Within HSE06, a Ge atom (bonded to 2 Si at 2.40 Å and 2 Ge at 2.43 to 2.44 Å; 3.9 Å from the defect's centre; 4.9 Å into the Si0.5Ge0.5 from the interface) at a Si vacancy (charge 0; 2.1 Å into the Si0.5Ge0.5 from the interface) in a stack of pseudomorphic Si0.5Ge0.5 layer on the Si(001) substrate (remark: one small model of the interface) is found to have an IAO atomic charge of germanium in the electronic ground state of -0.05 e.
A Ge atom (bonded to 1 O at 1.76 Å and 3 Ge at 2.52 to 2.67 Å; 1.4 Å from the defect's centre; 1.4 Å into the Ge from the interface) at an O vacancy (charge 0; 0.9 Å into the Ge from the interface) in a stack of GeO2/Ge(001) interface was studied in HSE06 (remark: one small model of the interface), where its IAO atomic charge of germanium in the electronic ground state equals 0.50 e.